Computed values

According to EAM (force field), monoclinic Ta<sub>2</sub>WMo<sub>6</sub> [C2/m] (uniaxial strain ε = -1% along [001]) has a volume of 16.0 Å3/atom. According to rev-vdW-DF2, Hf5S3Se6Te [P3m1] has a volume of 24.5 Å3/atom. At the DFT (r2SCAN) level, monoclinic Au<sub>3</sub>Ni<sub>4</sub> [C2/m] shows a volume of 13.6 Å3/atom. At the PET-OMat-S (machine-learned potential) level, cubic Ti<sub>3</sub>Sn [Pm-3m] ((110) biaxial strain, ε = -1.2%) shows a volume of 17.7 Å3/atom. At the DFT (r2SCAN) level, YIr2In [P63/mmc] shows a volume of 19.8 Å3/atom. At the DFT (r2SCAN) level, W2Ta3Ni [Cm] shows a volume of 16.3 Å3/atom. At the r2SCAN+D3(BJ) level, Ta2WVS8 [Imm2] shows a volume of 18.6 Å3/atom. At the DFT (r2SCAN) level, WBO4 [I-4] shows a volume of 15.7 Å3/atom. According to DFT-LDA, rhombohedral Ag<sub>4</sub>Sn [R-3m] has a volume of 17.8 Å3/atom. According to GFN1-xTB (tight binding), tetragonal InAl<sub>4</sub>As<sub>4</sub>Sb [I-4m2] has a volume of 23.2 Å3/atom. At the DFT (PBEsol) level, TiMoRu2 [P4/mmm] (-0.8% biaxial strain in the (100) plane) shows a volume of 14.1 Å3/atom. According to DFT (PBEsol), tetragonal ordered In<sub>0.75</sub>Ga<sub>0.25</sub>As [I4/mmm] ((001) biaxial strain, ε = -0.8%) has a volume of 21.4 Å3/atom.